{"formula": "copper(I) oxide", "sg": "Pn-3m", "case": "interstitial gold atom (Au_i)", "xc": "r2SCAN meta-GGA", "remark": "this charge state isn't settled", "minimum Au–Cu interatomic distance in charge state +1 [angstrom]": 2.42}